Calculated properties

Crystal  Symmetry  Method  Remark  Smallest HSE06 direct gap between the first and second conduction bands near the band edge [eV]
strontium dicarbide-II  C2/c, no. 15  HSE06  or more  3
ordered Mg0.75Zn0.25O  Pm-3m, no. 221  HSE06  or more  3
beta-Ga2O3  C2/m  HSE06  or more  3
CaC2-II  C2/c  HSE06  or more  3